Simulation summary

| crystal | symmetry | system | theory | remark | result |
|---|---|---|---|---|---|
| NbAs | I41md | - | PBEsol + non-self-consistent spin-orbit coupling on rescaled r2SCAN geometries | not checked against measurements | bulk ballistic conductance per area at 300 K (along [110]) 0.0523 ×10¹⁵ S/m² |
| hydrogen impurity at the CSL Σ9 (221)[11̄0] symmetric tilt boundary in fcc iridium | - | replacing the least crowded iridium atom, one solute atom for every 0.89 nm² | r2SCAN | this method missed its lab check; the solute relaxes over 1 Å off that site | segregation energy from an interstitial site in bulk Ir (negative if bound) 0.46 eV |
| isolated Ta atom on a suspended pristine GaS monolayer | - | - | RPBE on r2SCAN+rVV10 geometries | the same calculation in r2SCAN+rVV10 missed its lab check; a lower state that displaces an atom of the sheet isn't counted | binding energy (at its deepest site, against the free atom, positive if bound) 3.51 eV |
| the gas-phase dissociation BrF3⁻ → BrF2 + F⁻ | - | - | ωB97M-V//ωB97X-D3(BJ) | not checked against measurements | dissociation energy at 0 K 2.30 eV |
| monoclinic HfO2 | P21/c | Pb on Hf's site, net spin 0 μB at charge 0 and 1 μB at charge -1 | HISS | one charge is never the lowest (negative U); this method missed its lab check | transition level above valence band (0/-1) 4.03 eV; transition level below conduction band (0/-1) 2.55 eV |
| D022 Al₃Ti | - | Al3Ti-type (D0_22), no grain boundaries, completely diffuse surface scattering, orientation average | PBEsol + a Boltzmann size-effect model | not checked against measurements; its bulk resistivity comes from a calculation that missed its lab check | thin-film resistivity at 295 K (5 nm thick) 22.8 μΩ cm; thin-film resistivity at 295 K (10 nm thick) 16.5 μΩ cm; thin-film resistivity at 295 K (20 nm thick) 13.1 μΩ cm; thin-film resistivity at 295 K (50 nm thick) 11.0 μΩ cm |
| a-In-Ga-Zn-O (In:Ga:Zn = 2:3:1) containing an H_i defect | - | mean over 5 sites with 3 In around the hydroxyl's O | HSE06 | a learned potential made the glass; not checked against measurements | lowest single-hop barrier (charge +1, the proton moves to another O) 0.61 eV |
| initially bare amorphous InGaZnO4, after adsorbing 3.4 HBr per nm² | - | removal of one surface atom as GaBr3(g), 1.16 nm² cell | RPBE//r2SCAN+rVV10 | not checked against measurements; a rebuilt layer, which a real surface needn't reach; an upper bound; one patch of a glass that a learned potential made | removal energy (at the easiest site found, with any ligands taken from the surface) 3.64 eV |